Simulation summary

## 4H-carborundum (P63mc, #186), Ga_Si–Cl_C pair, in its lowest form at each charge
HSE results
remark: not checked against measurements
hydrostatic strain-induced shift in formation energy for charge state q = 0 at ΔV/V = -1.5%: 339 meV
hydrostatic strain-induced shift in formation energy for charge state q = 0 at ΔV/V = +1.5%: -334 meV
ΔE_form (-2% biaxial strain, (001) plane, q = 0): 914 meV
ΔE_form (+2% biaxial strain, (001) plane, q = 0): -958 meV
strain-induced shift in formation energy for the lowest-energy defect orientation, uniaxial stress along [100], -1% strain, q = 0: 149 meV
strain-induced shift in formation energy for the lowest-energy defect orientation, uniaxial stress along [100], +1% strain, q = 0: -210 meV

## hexafluorobutadiene adsorbed on hydroxylated monoclinic HfO2(001), with 7.6 bridging OH per nm², coverage 0.95 per nm², intact
rev-vdW-DF2//r²SCAN+rVV10 results
remark: not checked against measurements; at best metastable, as a reacted form is lower in r2SCAN+rVV10
binding energy to the surface (negative if bound): -0.37 eV

## zinc-blende Si0.5Ge0.5, Ni_Si center, an ordered alloy, charge -2, spin 1, about C3v symmetry, nucleus: Si with 4 Ge at 2.38 to 2.41 Å, 4.02 Å from the atom with the most spin, mean of 3 alike
DD-PBE0 on HSE06 geometries results
atomic spin population (Voronoi partitioning): 0.005 electrons

## o-ZrO2 (Pca2₁, polar), (101) film at -1% biaxial strain, uniform polarization reversal with oxygen crossing the cation planes, through Pbcm
HSE06 on r²SCAN+rVV10 geometries results
calculated band gap (at the transition state): 5.5 eV